Within r2SCAN ΔSCF, interstitial B in monoclinic HfO2 (space group P21/c) (charge +3, atom: B with 4 O at 1.43 to 1.52 Å and 3 Hf at 2.36 to 2.56 Å, part of the defect) (remark: such values missed their lab check, which had only other elements) is found to have a B 1s core-level shift with respect to B_Hf in the -1 charge state of 1.31 eV, an initial-state B 1s binding-energy shift with respect to the B_Hf defect with charge -1 of 1.51 eV and a B 1s XPS shift due to final-state effects (referenced to boron substituting for hafnium in the -1 charge state) of -0.20 eV. Within RPBE, off-center Hf on the Co site in cobalt disilicide (CoSi₂) (space group Fm3̄m) (remark: not checked against measurements) is found to have a defect formation energy relative to the lowest-energy Hf site at the Co-rich limit where a native defect becomes spontaneous of 1.95 eV, a defect formation energy relative to the lowest-energy Hf site at the Si-rich limit where a native defect becomes spontaneous of 0.91 eV and a formation energy above that of the most favorable Hf site, for chemical potentials at the middle of their allowed range of 1.36 eV. Within PBE0-D3(BJ)//ωB97X-D3(BJ), the gas-phase ligand exchange CoCp(CO)2 + AlH3 → CoH(CO)2 + AlH2Cp (remark: not checked against measurements) is found to have a ΔH_rxn at 298 K of 115.2 kJ/mol. The (Mg_Zn–Ga_Zn) defect complex in zinc oxide (ZnO) (charge +1, atom: Mg with 4 O at 1.95 to 2.00 Å, part of the defect) was studied in r2SCAN ΔSCF (remark: such values missed their lab check, which had only other elements; the frozen core may make Mg's shifts 10 to 20% too large), where its Mg 2p core-level shift with respect to Mg_Zn in the 0 charge state equals 0.57 eV, its initial-state Mg 2p binding-energy shift with respect to the Mg_Zn defect with charge 0 equals 0.56 eV and its Mg 2p XPS shift due to final-state effects (referenced to magnesium substituting for zinc in the 0 charge state) equals 0.01 eV. an isolated neutral Al–Ti atom pair (lowest electronic state found, head-on collision, by centre-of-mass energy) was studied in scalar-relativistic r2SCAN (remark: not checked against measurements; r2SCAN's free Ti atom has a configuration that isn't the lowest in CCSD(T)), where its classical turning point at 1 eV equals 1.875 Å, its classical turning point at 3 eV equals 1.730 Å, its classical turning point at 10 eV equals 1.455 Å, its classical turning point at 30 eV equals 1.192 Å and its classical turning point at 100 eV equals 0.920 Å. Within rev-vdW-DF2, H loss from cyclo[C(CHCH₃)CHCHCHCHCH]* to the surface, giving cyclo[C(CHCH₂)CHCHCHCHCH]* + H*, on Ru(101̄1) (remark: not checked against measurements) is found to have a reaction energy with each species adsorbed separately of -0.55 eV. A Siᵢ center in hafnium disilicide (HfSi₂) (space group Cmcm) (in an open site, not as a dumbbell, lowest such form found) was studied in DFT-r2SCAN, where its relaxation volume in a 108-site supercell equals 15.6 Å3 and its net atomic charge of interstitial Si from Bader analysis equals -0.24 e. Within DFT-HSE06, a Mn_Mg center in magnesium oxide (MgO) (in its lowest form at each charge) (remark: the supercell may bias an open shell's anisotropy; not checked against measurements) is found to have a CTL (+2/+1) referenced to the valence band edge, cell volume changed hydrostatically by -1.5% of 1.651 eV, a CTL (+2/+1) referenced to the valence band edge, cell volume changed hydrostatically by +1.5% of 1.645 eV, a defect level (+2/+1) above Ev with -2% biaxial strain in the (001) plane, in the energetically preferred orientation of 1.493 eV, a defect level (+2/+1) above Ev with +2% biaxial strain in the (001) plane, in the energetically preferred orientation of 1.567 eV, a (+2/+1) charge transition level above the VBM at -1% strain under uniaxial stress along [110], most favorable defect orientation of 1.588 eV and a (+2/+1) charge transition level above the VBM at +1% strain under uniaxial stress along [110], most favorable defect orientation of 1.587 eV. An O atom (bonded to 2 Si at 1.62 to 1.66 Å with an angle of 145°; 3.4 Å from the defect's centre; 0.5 Å into the amorphous SiO2 from the interface) at a Si dangling bond (backed by three Si, a centre of the Pb family) (charge 0; spin moment 1 μB; 1.0 Å into the Si from the interface) in a stack of N-incorporated SiO₂ on Si(110) was studied in HSE06 ΔSCF (remark: atoms' shifts narrowly missed their lab check; one small model of the interface; the mean of any spin-split line), where its ΔBE(O 1s) vs. the interior mean of defect-free amorphous SiO₂ equals -0.65 eV. The etch reaction CoCl2(s) + HI(g) → CoClI(g) + HCl(g) of solid CoCl₂ (space group R-3m) was studied in RPBE//r2SCAN+rVV10 (remark: only r2SCAN+rVV10 has a lab check's verdict), where its overall reaction energy per removed atom equals 0.56 eV. a peroxo species hosting self-trapped holes (charge state +2) in amorphous In-Ga-Zn-O (cation composition 1:3:6) (on atoms within a few Å of an O site at the top of the valence band, originally bonded to Zn at 1.87 Å, Zn at 1.91 Å, Zn at 1.92 Å, Fermi level at the conduction band minimum, against the perfect film) was studied in DFT-r2SCAN (remark: a learned potential made the glass; not checked against measurements, and a related check on crystals missed; one site in one model; the holes would rather be in the valence band), where its defect formation energy, q = +2 equals 3.74 eV. Within scalar-relativistic r2SCAN, an isolated neutral Cl–Pd atom pair (lowest electronic state found, relative to the separate atoms) (remark: not checked against measurements) is found to have an interaction energy ΔE_int at 1.2 Å of 40.51 eV, an interaction energy ΔE_int at 1.3 Å of 24.85 eV, an interaction energy ΔE_int at 1.4 Å of 14.68 eV, an interaction energy ΔE_int at 1.5 Å of 7.994 eV, an interaction energy ΔE_int at 1.6 Å of 3.627 eV and an interaction energy ΔE_int at 1.8 Å of -0.951 eV. the transition state of the first step in aqueous-phase Ge-Si cleavage of the SiGe model compound GeH(GeH₃)(SiH₃)-SiH₃ by H2O (3 further explicit waters, in pure water, direct path with no adduct; at this point: Ge-O forms and Ge-Si breaks) was studied in ωB97M-V/SMD//B3LYP-D4, where its Wiberg bond index (WBI) for the Ge-Si bond to the departing group equals 0.11, its IAO-derived charge of the germanium center equals 0.44 e, its IAO charge q(Si) of the leaving atom equals -0.28 e and its Wiberg bond index of the forming Ge–O bond equals 0.51. the Re/o-ZrO₂/Re stack in short circuit ((001)-oriented Pca2_1 film, (0001)-oriented metal) (8 cation planes thick, hcp Re strained to fit the film, abrupt single-domain model, polarization counted from cubic fluorite) was studied in PBEsol on r2SCAN+rVV10 geometries (remark: the same calculation in r2SCAN+rVV10 missed its lab check; the electrode is strained by up to 6.0%; includes any change in the interface's bonding), where its switching-induced shift of the electron injection barrier (P away from minus toward the electrode) equals -0.53 eV. the gas-phase oxidative addition Ir(acac)(CO)2 + CH4 → IrH(acac)(CH3)(CO)2 (acac: acetylacetonate) was studied in ωB97X-D3(BJ), where its entropy of the singlet transition state relative to the separated reactants at 298 K and 1 bar equals -117.8 J/(mol K) and its ZPVE term in the enthalpy barrier for the singlet channel with respect to infinitely separated reactants equals -5.1 kJ/mol. Within ωB97M-V//ωB97X-D3(BJ), the gas-phase dissociation TiCp(OMe) → TiCp + OCH3 (remark: not checked against measurements; a ground state's spin is unsure) is found to have a bond strength (BDE, 0 K) of 4.99 eV. An O atom (bonded to 2 Ga and 1 Zn; 2.67 Å from the defect) at interstitial H (charge +1; as a hydroxyl; nearest metals In at 2.6 Å, In at 2.6 Å, Ga at 2.8 Å, Zn at 3.4 Å and In at 3.5 Å) in reduced-density amorphous InGaZnO₄ (ρ = 4.75 g cm⁻³) was studied in DFT-r2SCAN (remark: such values missed their lab check; a learned potential made the glass), where its ¹⁷O quadrupolar coupling constant C_Q equals 5.17 MHz and its EFG asymmetry parameter η equals 0.29. Within ωB97X-D3(BJ), the homogeneous gas reaction TiF₄ + SiH₂ → Ti(SiH₂F)F₃ (bond insertion) is found to have a Hirshfeld partial charge on Ti in the reaction product of 0.66 e and a Hirshfeld partial charge on Si in the reaction product of 0.31 e. Within RPBE//rev-vdW-DF2, CH₂NH* dissociation to CH₂N* + H* on the HfN(100) surface exposing both Hf and N (remark: not checked against measurements; the program warned about an electronic state) is found to have a reaction energy with each species adsorbed separately of 0.14 eV. Within r2SCAN+rVV10, the band of the N-H stretch of weakly hydrogen-bonded NH bonded to two Si (2 modes per cell) at the reacting site before the step N-H* + SiH2I2 → N-SiH2I* + HI on β-Si3N4(0001) with 6.0 NH2 and 6.0 NH per nm² (1.5 nm² cell) is found to have an average length of the bonds undergoing the stretching vibration of 1.021 Å, a Cartesian harmonic force constant k coupling the two atoms along their bond of 38.1 eV/Å² and a H···N hydrogen bond distance of 2.24 Å. the gas-phase reaction B(OEt)3 → B(OH)(OEt)2 + C2H4 was studied in ωB97M-V//PBE0-D3(BJ) (remark: not checked against measurements), where its ΔH‡ (298 K), one step equals 272.5 kJ/mol, its single-step Gibbs free energy barrier at 298 K and 1 bar equals 268 kJ/mol, its single-step Gibbs free energy barrier at 500 K and 1 bar equals 266 kJ/mol and its single-step Gibbs free energy barrier at 700 K and 1 bar equals 263 kJ/mol. Within rev-vdW-DF2, the reaction Rh(C2H4)2Cp(g) + 1/4 CH3OH(g) → Rh(s) + 2 C2H4(g) + 5/2 C2H2(g) + 1/4 CO(g) + 1/2 H2(g) (remark: this method missed its lab check, putting depositions too far uphill) is found to have an electronic energy change of the reaction, ΔE of 5.97 eV, a ΔG at 200 °C with each gas at 1 bar of 2.51 eV, a ΔG at 300 °C with each gas at 1 bar of 1.88 eV and a ΔG at 400 °C with each gas at 1 bar of 1.25 eV. interstitial H near the interface of amorphous Al2O3 on amorphous In3GaZn2O8 (0.5 Å into the amorphous In3GaZn2O8 from interface 1, bonded to 1 O at charge +1, bonded to 1 Ga + 1 Zn at charge -1) was studied in DFT-HSE06 (remark: one site in one model; one charge is only metastable; this method missed its lab check; includes rebonding), where its mass-weighted distortion ΔQ (+1/-1) equals 9.9 amu^½ Å. the gas-phase dissociative electron attachment e⁻ + GeH(OMe)2 → Ge(OMe)2⁻ + H was studied in r2SCAN-D4//ωB97X-D3(BJ) (remark: not checked against measurements), where its 0 K thermochemical threshold energy equals 0.86 eV. Within rev-vdW-DF2, HF* → F* + H* on W(110) (remark: not checked against measurements) is found to have a reaction energy with each species adsorbed separately of -1.61 eV. An inhibitor layer of aniline (bound by aniline + OH* → C6H6N* + H2O) on amorphous MoO3 with 4.1 OH per nm² (a model of molybdenum's native oxide) (1.46 nm² cell) was studied in rev-vdW-DF2//r2SCAN+rVV10 (remark: r2SCAN+rVV10 missed its lab check on layers' densities and losses; one patch of a glass that a learned potential made; this layer may not form), where its saturation coverage θ_sat (filled until no sites remain or further molecules gain over 0.5 eV less than the first) equals 2.7 molecules per nm². Within PBEsol on r2SCAN geometries, one impact of a neutral 35 eV Ar atom on bare Si(100)-p(2×2) surface with asymmetric dimers (incident along the normal, aimed at a point 0.1 Å from the highest Si atom, on a line that passes 0.10 Å from Si at the top and 1.82 Å from Si 1.4 Å below the top, slab at 0 K, at the moment of the greatest force on the projectile) (remark: not checked against measurements; one trajectory, not a mean) is found to have a system potential energy measured from that of the unperturbed target and the free projectile of 13.24 eV. an isolated neutral As–I atom pair (lowest electronic state found, relative to the separate atoms) was studied in scalar-relativistic ωB97M-V (remark: not checked against measurements), where its interaction energy ΔE_int at 0.7 Å equals 857.1 eV, its interaction energy ΔE_int at 0.8 Å equals 522.3 eV, its interaction energy ΔE_int at 0.9 Å equals 321.8 eV, its interaction energy ΔE_int at 1 Å equals 204.5 eV, its interaction energy ΔE_int at 1.1 Å equals 134.1 eV and its interaction energy ΔE_int at 1.2 Å equals 89.79 eV. Within r2SCAN+rVV10 on rescaled rev-vdW-DF2 geometries, Co/Si-terminated CoSi(100) with one Co atom 4.3 Å below the surface replaced by Sb (remark: the same calculation in rev-vdW-DF2 missed its lab check on pure metals; the slab may have a lower magnetic state; the clean slab may be magnetic; metastable, as a structure with a displaced host atom lies over 1 eV lower) is found to have a substitutional formation energy E_f (μ_Sb from gaseous SbH₃ minus 3/2 H₂, μ_Co from ferromagnetic solid Co) of 4.54 eV. A C atom (in C2H6Al; bonded to 3 H and Al; one of 2 alike) of the adsorbed product of the step O-SiMe3* + AlMe3 → O-AlMe2* + SiMe4 (earlier: SiMe3(NMe2) binds at O-H and loses NMe2 as HNMe2) on hydroxylated α-Al2O3(0001), with 15.3 bridging OH per nm² (coverage 0.73 per nm²) was studied in r2SCAN on r2SCAN+rVV10 geometries (remark: the product may have lower forms), where its Bader effective charge of carbon in the ground state equals -0.70 e, its Q_Bader of C (final state, incl. core-hole charge) equals -1.35 e and its adsorbate's uptake of Bader electrons in response to core ionisation (overstates the charge transfer) equals 0.10. Within DFT-r2SCAN, interstitial O in diamond-cubic Ge (space group Fd-3m) (at the measured lattice, charge 0) is found to have a ⟨q_Bader⟩ over 2 Ge atoms at 1.8 Å from the defect centre of 0.57 e, a ⟨q_Bader⟩ over 2 Ge atoms at 2.9 Å from the defect centre of 0.02 e, a ⟨q_Bader⟩ over 2 Ge atoms at 3.3 Å from the defect centre of -0.02 e, a ⟨q_Bader⟩ over 2 Ge atoms at 3.5 Å from the defect centre of 0.03 e, a ⟨q_Bader⟩ over 2 Ge atoms at 3.6 Å from the defect centre of -0.03 e and a ⟨q_Bader⟩ over 4 Ge atoms at 3.9 Å from the defect centre of 0.01 e. Within ωB97X-D3(BJ), gaseous SnH(SiH3)⁺ (doublet, rearranged, cation of: hydrido(silyl)tin) is found to have a shortest Sn–H distance of 2.244 Å and an internuclear separation R(Sn–Si) of 2.915 Å.